Simulation summary

[RPBE on r2SCAN geometries] initially clean Ge(100)-p(2×2) (asymmetric dimers) with 3.1 Cl/nm² added, recoil ejection of Cl from the surface, Cl recoil perpendicular to and away from the surface, outermost site, 1 Cl–Ge surface bond, cell area 1.28 nm², 0 K (remark: the same calculation in r2SCAN missed its lab check on differences between elements' cohesive energies): energy cost of removing a neutral chlorine atom with all atomic positions fixed = 3.33 eV
[PBEsol] isolated Au adatom on Ti(0001) under 1.5% biaxial tensile strain: adatom–Ti bond length (shortest) at the most stable site = 2.60 angstrom, Δz from the clean surface's topmost atom, at the most stable binding site = 1.90 angstrom, magnitude of the Hirshfeld atomic spin population N↑ − N↓ of the adatom at the minimum-energy site = 0.01 μ_B